DFT results

formula & symmetry & case & functional & remark & E$_b$ (positive if bound) [eV] \\
\hline
copper & Fm-3m & Mo-C pair (Mo on Cu's site and interstitial C), supercell of 108 sites, pair distance 1.88 Å, 4 shared host neighbours, C with 5 neighbouring Cu & RPBE on rescaled r2SCAN geometries & not checked against measurements & 1.344 \\